When the recoil ejection of S from the surface of initially clean Mo(110) with 4.8 S atoms added per nm² (single recoil event of 6.297 eV, outermost S knocked outward at 0° to the surface normal, 3 S-Mo bonds to the substrate, 0.84 nm² supercell at 0 K) is calculated with r²SCAN molecular dynamics, the normal component of the S kinetic energy after 8.9 fs is 4.97 eV, the normal component of the S kinetic energy after 19.91 fs is 2.84 eV, the normal component of the S kinetic energy after 35.28 fs is 1.37 eV, the normal component of the S kinetic energy after 52.91 fs is 0.76 eV and the normal component of the S kinetic energy after 82.58 fs is 0.40 eV.